First-principles data

Formula; Case; Method; Remark; Result
acid dissociation [Zn(C2O4)(H2O)4] ⇌ [Zn(C2O4)(OH)(H2O)2]⁻ + H2O + H⁺ in aqueous solution; ligand, in any protonation state: oxalate; ωB97M-V/SMD//B3LYP-D4 with 12 explicit outer waters plus a DLPNO-CCSD(T) correction found without them; "the same calculation in ωB97M-V/SMD missed its lab check; the method's mean absolute error on like measurements is 1.9 log units"; −log K_a at 25 °C 8.9
free-standing (111) slab of monoclinic (P21/c) HfO2 with 5 cation layers; 49 Å² surface cell, 2 O swapped for NH on each of the top and bottom faces; PBEsol on r²SCAN+rVV10 geometries; not checked against measurements; "specific surface energy (mean of both faces, relative to the crystal and free NH3 and H2O at 0 K) 2.0 J m-2; ΔE vs. bulk m-phase (P21/c) and free NH3 and H2O at 0 K 593.8 meV per cation; E_sub per O replaced by NH (referenced to the clean slab, NH3 consumed, H2O formed, negative if favored) 0.844 eV"
formation of adsorbed EtCp and SiCl3 from adsorbed cyclo[C(CH2CH3)(SiCl3)CHCHCHCH] on nickel-terminated delta-Ni2Si(100) (axis convention b < a < c); -; optB88-vdW//rev-vdW-DF2; not checked against measurements; Δ_rE for separately adsorbed species -1.16 eV
gas-phase dissociative electron attachment e⁻ + Hacac → CH3CCHC(O)CH3⁻ + OH; parent molecule: acetylacetone (enol); B2GP-PLYP-D3(BJ)//ωB97X-D3(BJ); not checked against measurements; thermochemical onset at 0 K 3.69 eV
Li on Ta's site in amorphous Ta50Si20N30; mean over sites; PBEsol on r²SCAN geometries; "not checked against measurements; a learned potential made the glass"; substitutional formation energy referenced to bulk Li and bulk Ta 0.72 eV
gas-phase dissociative ionization e⁻ + SnCl2(PMe3) → SnCl2 + PMe3⁺ + 2 e⁻; -; r²SCAN-D4//ωB97X-D3(BJ); not checked against measurements; thermochemical onset at 0 K 8.68 eV
tetragonal (P42/nmc) ZrO2 with Si on 6.25% of the cation sites; clamped to the polar phase's (001) plane at -1% biaxial strain, in its own lowest orientation, one quasi-random Zr30Si2O64 cell; LDA; the same calculation in r2SCAN+rVV10 missed its lab check; "average low-frequency dielectric constant at constant strain 33.1; out-of-plane static permittivity at fixed strain, fourfold axis in plane 38.8; lowest principal clamped static permittivity ε^S 20.3; intermediate principal value of the clamped static dielectric tensor 38.0; maximum principal static dielectric constant, strain-clamped 41.0"
added fluorine atom in amorphous TiSi; results from individual cells averaged; r²SCAN on a learned potential's geometries; a learned potential made the glass; mean hop length along the easiest endless path 1.6 Å